First-principles data

DFT (PBEsol) predicts that orthorhombic Ni2IrCoW2Si6 in Fmm2 has a V/N of 14.3 Å³/atom.